With DFT-PBEsol, we obtain for monoclinic Cu-Al compound Cu3Al2 [C2/m] a shortest distance between two atoms of 2.517 Å.
With rev-vdW-DF2, we obtain for orthorhombic AlB2N3 [Amm2] (remark: doubtful: the cell and its end members may not have kept one structure) an energy of mixing from BN and AlN in the P-6m2 structure of 132.4 meV/atom.
With DFT-PBE, we obtain for the L10-ordered GaMn(110) surface (7.7 Å film) (remark: doubtful) a spin polarisation near the Fermi level of -8.69 %.
Calculations on the (110) surface of YSc2N3 [I4/mmm] (6.9 Å film) with DFT-PBE (remark: doubtful: it includes the strain energy of another functional's geometry) yield a surface energy of 0.93 J/m².
Calculations on HfZrGe2O8 [Pm] with DFT-PBEsol yield an energy of formation of -2.52 eV per atom.
Calculations on the rhombohedral ordered LiCd0.5Zn0.5P(11-20) surface [R3m] (6.3 Å film) with DFT-PBE yield an electron affinity of 3.44 eV.
With DFT-PBE, we obtain for the (010) surface plane of orthorhombic tantalum tungsten nitride (TaWN2) [Pmc2_1] (11.7 Å film) a surface energy of 2.41 J/m².
Calculations on the hexagonal Si3As3N(0001) surface [P6_3/m] (5.7 Å film) with DFT-r2SCAN yield a surface energy of 0.40 J/m².
Calculations on GaAlPSb [R3m] with DFT-PBEsol yield a volume of 24.5 Å³ per atom.
With PET-OMat-S+D3(BJ) (machine-learned potential), we obtain for the zinc blende ZnS(110) surface [F-43m] (9.5 Å film) a surface energy of 0.69 J/m².
With PBE+D3(BJ)+SOC, we obtain for orthorhombic ordered K0.5Rb0.5SrCl3 [Cmmm] (remark: doubtful: it includes the strain energy of another functional's geometry) an energy of mixing from RbSrCl3 and KSrCl3 in the P4/mbm structure of 0.591 meV/atom.
Calculations on a neutral phosphorus antisite on the tungsten site in hexagonal tungsten phosphide (WP) [P-6m2] (36-atom cell) with DFT-PBEsol yield a mean outward shift of the defect site's first shell of neighbours of -0.011 Å and a largest shift of a host atom of 0.066 Å.